First-principles data

* Sn(PO4)(OH) in P-1: r²SCAN energy separation between the two highest valence bands 0.20 eV
* HfTiFe in Imma: r²SCAN abs. cross section per particle volume (small sphere in water, 400–700 nm) 13 μm²/μm³, abs. cross section per particle volume (small sphere in water, 700–1350 nm) 4.1 μm²/μm³
* Ag2InGeS4 in I-4: r²SCAN Ge quadrupolar coupling constant CQ (absolute value) 2.05 MHz, highest Ge NQR frequency 0.342 MHz, EFG Vzz (S) 8.75 ×10²¹ V/m², EFG asymmetry parameter η at the S site 0.93, S quadrupolar coupling constant CQ (absolute value) 14.7 MHz, highest S NQR frequency 8.34 MHz
* RhIrPt in I4mm: r²SCAN ε1 at 633 nm -28, dielectric loss factor ε″ at 633 nm wavelength 33
* K2AgZnCl5 in Cmc2_1: r²SCAN+rVV10 avg. Bader charge (K) 0.85 e, avg. Bader charge (Ag) 0.58 e, avg. Bader charge (Zn) 1.18 e, avg. Bader charge (Cl) -0.69 e
* Y2PdSi3 in Fmmm: r²SCAN 450 nm reflectance 43 %, 550 nm reflectance 48 %, 633 nm reflectance 48 %, 650 nm reflectance 48 %
* V2WRu5 in Pbam, Mössbauer hyperfine parameters of 99Ru: r²SCAN average isomer shift relative to Ru metal -0.01 mm/s
* ferric arsenate in Imma: r²SCAN+U shifted to the HSE06 gap long-wavelength limit of the optical refractive index n∞ 1.88, ε∞ 3.54, optical constant n at 589 nm 1.94, long-wavelength Δn 0.111, double refraction for 589 nm light 0.123, constringence 19
* Na2ZnPtO4 in P2/m: r²SCAN energy separation between the two highest valence bands 0.93 eV
* Sc2Pd5Au in Pbam: r²SCAN formation enthalpy -0.90 eV/atom
* YSc2Au4In in R-3m: r²SCAN occupation n_4d per Y atom 2.2, occupied Y 4d band centre relative to EF -2.91 eV, occupation n_3d per Sc atom 1.9, occupied Sc 3d band centre relative to EF -2.48 eV, occupation n_5d per Au atom 9.6, occupied Au 5d band centre relative to EF -5.23 eV
* ScPd6Zn in P4/mmm: r²SCAN mean Bader atomic volume of scandium 9.7 Å^3, mean Bader atomic volume of palladium 16.6 Å^3, mean Bader atomic volume of zinc 11.5 Å^3
* PbBiNpO6 in P4_2nm: r²SCAN energy separation between the two highest valence bands 0.02 eV
* La3Ir2Ge3 in Cmcm: r²SCAN interband part of Im ε(ω) at a photon energy of 0.5 eV 60, interband part of Im ε(ω) at a photon energy of 0.75 eV 40, interband part of Im ε(ω) at a photon energy of 1 eV 30, interband part of Im ε(ω) at a photon energy of 1.25 eV 22, interband part of Im ε(ω) at a photon energy of 1.5 eV 16, interband part of Im ε(ω) at a photon energy of 2 eV 15
* ScIrGe in P4/nmm: r²SCAN average volume per atom 17.6 Å^3/atom
* orthorhombic cesium lead chloride in Pnma: r²SCAN+rVV10 shifted to the HSE06 gap refractive index at 589 nm for light polarized along a 1.98, b-axis refractive index at 589 nm 2.00, refractive index along the c axis at 589 nm 1.97